Computed values

When W at the Ta position (W_Ta) in M-YTaO4 (at the chemical potential limit most favorable to the defect) is calculated with r2SCAN with HSE06 band edges (remark: further charges may be stable), the defect formation energy at mid-gap is -0.72 eV.

When an interstitial H atom (H_i) in tetragonal Ba3SiO5 (space group I4/mcm, No. 140) (at the chemical potential limit most favorable to the defect) is calculated with r2SCAN with HSE06 band edges, the defect formation energy at mid-gap is 0.98 eV.